DFT results

Cs2KThAt6 (space group P4/mmm) by r2SCAN+rVV10 -> ΔH_f -1.22 eV atom⁻¹
tetragonal In₄Se (space group I4/m, #87) by r2SCAN+rVV10 -> ΔH_f -0.15 eV atom⁻¹
monoclinic RbLiPuBr₅ (space group C2/c, #15) by r2SCAN+rVV10 -> ΔH_f -1.88 eV atom⁻¹
triclinic C₂₀H₁₄BrClN₂O₂ (space group P1̄, #2) by r2SCAN+rVV10 -> ΔH_f -0.07 eV atom⁻¹
FrPtTl (space group C2/m) by r²SCAN -> ΔH_f -0.18 eV atom⁻¹
Mn6CoRu (space group Cmmm) by r²SCAN -> ΔH_f -0.14 eV atom⁻¹
cubic V₆FeRu (space group Pm3̄, #200) by r²SCAN -> ΔH_f -0.18 eV atom⁻¹
orthorhombic Ba₃Ga₂ (space group Cmmm, #65) by r²SCAN -> ΔH_f -0.34 eV atom⁻¹
triclinic C₁₄H₁₈Br₂I₂N₂ (space group P1̄, #2) by r2SCAN+rVV10 -> ΔH_f -0.10 eV atom⁻¹
trigonal CsAgSnF₆ (space group P312, #149) by r²SCAN -> ΔH_f -2.52 eV atom⁻¹
K2HgGeSe4 (space group I-42m) by r2SCAN+rVV10 -> ΔH_f -0.84 eV atom⁻¹
tetragonal Mn₃Co₄Si (space group I4/mmm, #139) by r²SCAN -> ΔH_f -0.30 eV atom⁻¹
tetragonal TiPd₅Au₂ (space group I4/mmm, #139) by r²SCAN -> ΔH_f -0.40 eV atom⁻¹
RbBaRhH6 (space group F-43m) by r²SCAN -> ΔH_f -0.56 eV atom⁻¹
monoclinic Li₃CrPu₂S₆ (space group C2/m, #12) by r²SCAN -> ΔH_f -1.66 eV atom⁻¹
BaRu(BO3)2 (space group R-3) by r²SCAN -> ΔH_f -2.32 eV atom⁻¹
monoclinic KCuP₂Se₅ (space group P2₁/c, #14) by r2SCAN+rVV10 -> ΔH_f -0.44 eV atom⁻¹
trigonal CsHoSnCl₆ (space group P312, #149) by r2SCAN+rVV10 -> ΔH_f -2.12 eV atom⁻¹
orthorhombic Ca₄IrZn₃ (space group Pmm2, #25) by r²SCAN -> ΔH_f -0.32 eV atom⁻¹
Rb2SeF6 (space group P-3m1) by r²SCAN -> ΔH_f -2.39 eV atom⁻¹
monoclinic IrGe₂ (space group C2/m, #12) by r²SCAN -> ΔH_f -0.23 eV atom⁻¹
Sr2Au3Sn4Bi (space group P-4m2) by r²SCAN -> ΔH_f -0.45 eV atom⁻¹
triclinic TlMo₂O₂Cl₇ (space group P1̄, #2) by r2SCAN+U+rVV10 -> ΔH_f -1.26 eV atom⁻¹
steedeite (NaMn₂H₂Si₃BO₁₁) by r2SCAN+U -> ΔH_f -2.51 eV atom⁻¹